{"formula": "trigonal ordered Hg0.5Zn0.5Se", "sg": "P3m1, no. 156", "case": "lattice parameters set to HgZnS2 values", "xc": "LDA", "remark": "without LO-TO splitting", "top optical phonon [cm⁻¹]": 279}
{"formula": "rhombohedral Al3In2P2As3", "sg": "R3m, no. 160", "case": "pressure: 4 GPa", "xc": "GFN1-xTB (tight binding)", "remark": "without LO-TO splitting", "top optical phonon [cm⁻¹]": 458}
{"formula": "tetragonal Nb2SrO6", "sg": "P4/mmm, no. 123", "case": "biaxial ε∥ = +1.5%, (001) plane", "xc": "PBEsol", "remark": "without LO-TO splitting", "top optical phonon [cm⁻¹]": 863}
{"formula": "tetragonal Ru2LaGe2", "sg": "I4/mmm, no. 139", "case": "biaxial ε∥ = +2%, (110) plane", "xc": "PBEsol", "remark": "without LO-TO splitting", "top optical phonon [cm⁻¹]": 283}
{"formula": "monoclinic AlGaS3", "sg": "Cm, no. 8", "xc": "SevenNet-0+D3(BJ) (machine-learned potential)", "remark": "without LO-TO splitting", "top optical phonon [cm⁻¹]": 444}
{"formula": "LaAg2", "sg": "P6/mmm", "case": "on the lattice of LaCu2", "xc": "r²SCAN", "remark": "without LO-TO splitting", "top optical phonon [cm⁻¹]": 271}
{"formula": "α-CaH2", "case": "biaxial ε∥ = -2.4%, (010) plane", "xc": "PBE", "remark": "without LO-TO splitting", "top optical phonon [cm⁻¹]": 1151}
{"formula": "tetragonal Al2NiNb", "sg": "I-4m2, no. 119", "case": "biaxial ε∥ = +1.5%, (001) plane", "xc": "PBEsol", "remark": "without LO-TO splitting", "top optical phonon [cm⁻¹]": 372}